DFT results

When CrSeBr (chromium selenide bromide) in P3m1, #156 is calculated with rVV10, the bulk modulus B is 33 GPa.
We ran r2SCAN meta-GGA on Sb replacing Se in a sheet of HgTeSe₂ (on 1 of 24 sublattice sites) and found that its ΔE_sub is 0.93 eV.
We ran HSE06 hybrid DFT on neutral Li in an interstitial position in In₅AlSb₆ in P3m1, #156 (supercell size: 36 atoms) and found that its theoretical widest DOS gap near the Fermi level EF is 0.412 eV and its theoretical E_LUMO − E_HOMO is 0.000 eV.
We ran PET-OMat-S (machine-learned potential) on VGeO₄ in I4₁md, #109 and found that its VRH shear modulus G is 118.4 GPa, its Hill-averaged Young's modulus is 301.0 GPa, its max. Γ phonon freq. (computed cell) is 755.2 cm^-1, its ν_VRH is 0.271, its polycrystalline longitudinal elastic wave velocity vl is 8.528 km/s and its polycrystalline shear wave velocity is 4.778 km/s.
We ran PBEsol+DMFT on a thin film exposing the (001) face of ScTiSi (thickness: approx. 7 Å, indexing: ordered cell) and found that its largest persistent d-electron local moment in the paramagnet is 0.300 μ_B, its highest instantaneous on-site magnetic moment of the d electrons is 1.654 μ_B and its QP mass enhancement is 1.268.
We ran HSE06 hybrid DFT on a neutral Br interstitial in Cs2SrMnBr6 in P-3m1 (30-atom cell, from the pure elements) (remark: doubtful: it includes the strain energy of another functional's geometry) and found that its formation energy E_f is 0.61 eV.
We ran vdW-DF3-opt2 on a thin film exposing the (11-20) face of V₂IrC (thickness: approx. 7 Å, indexing: ordered cell) and found that its work function is 4.46 eV.
When MnCoGa(110) surface in I4mm, #107 (6.3 Å thick film) is calculated with HSE06 hybrid DFT, the net spin moment is 1.77 Bohr magnetons per atom.
When a neutral Mg interstitial in MgAl4O7 in C2/c (48-atom cell, from the pure elements) is calculated with HSE06 hybrid DFT, the formation energy E_f is 3.54 eV.
We ran r²SCANh on zinc-blende beryllium sulfide in F-43m, #216 and found that its theoretical widest DOS gap near the Fermi level EF is 4.165 eV and its theoretical E_LUMO − E_HOMO is 4.165 eV. Measurements on it find a band gap of 5.5 eV.
We ran r2SCAN meta-GGA on MoAu₄ in I4/m, #87 and found that its mean density of states in a window of roughly ±0.4 eV centred on EF is 0.923 states/eV per atom.
We ran DFT (PBEsol) on a thin film exposing the (101) face of Sr₃Ca₄ (slab thickness ca. 9 Å, Miller indices {710} in the underlying cubic lattice, Y substitution at the outermost Ca positions) and found that its work function is 2.72 eV.
We ran DFT (PBEsol) on a neutral As-on-N antisite in Ca2La4As3N2 in I4/mmm (33-atom cell, from the pure elements) and found that its formation energy E_f is 2.84 eV.
When ordered Hg₀.₇₅Zn₀.₂₅Te(11-20) surface in R3m, #160 (6.8 Å thick film) is calculated with HISS, the VBM depth below vacuum is 5.64 eV.
We ran GAM on BaAu₂GeTe₄ in I222, #23 and found that its theoretical widest DOS gap near the Fermi level EF is 0.382 eV and its theoretical E_LUMO − E_HOMO is 0.032 eV.
When the neutral S vacancy (next to 1 Nb and 2 Zr) in Zr₃NbS₈ in R-3m, #166 (supercell size: 24 atoms) is calculated with HSE06 hybrid DFT (remark: doubtful: the cell, or its vacuum, may be too small for this result), the mean density of states in a window of roughly ±0.4 eV centred on EF is 0.309 states/eV per atom.
When As substituting for P in CaRuFeP2 in I-4m2 (1 in 10) is calculated with PET-OMat-S (machine-learned potential), the ΔE_sub is 0.81 eV.
When Sn replacing Bi (site 2 of 2) in CaBi₂ZrO₆ in R3, #146 (on 1 of 8 sublattice sites) is calculated with r²SCAN+D3(BJ), the ΔE_sub is 0.53 eV.
When Cd replacing Pd (12-fold site) in LaPd₈Cu₄ in C2/m, #12 (on 1 of 16 sublattice sites) is calculated with r²SCAN+SOC, the mean density of states in a window of roughly ±0.4 eV centred on EF is 0.450 states/eV per atom.
We ran PET-MAD-S 1.6 (machine-learned potential) on TiVSn(001) surface in I4/mmm, #139 (21.4 Å thick film) and found that its E_surf is 1.16 J/m².
When BaPdNiZn in R3m, #160 is calculated with HSE06 hybrid DFT, the mean density of states in a window of roughly ±0.2 eV centred on EF is 0.372 states/eV per atom and the average Fermi velocity is 7.234 10⁵ m/s.
We ran MS-B86bl on a neutral N interstitial in Ta2V3Co in R-3m (24-atom cell) and found that its mean density of states in a window of roughly ±0.4 eV centred on EF is 0.996 states/eV per atom.
When Pd₄Cu in I4/mmm, #139 is calculated with BEEF-vdW, the theoretical energy band gap is 0.00 eV.
We ran r²SCAN+D3(BJ) on N replacing S (site 1 of 6) in TaMoS₃Te in Pm, #6 (on 1 of 12 sublattice sites) and found that its ΔE_sub is 2.10 eV.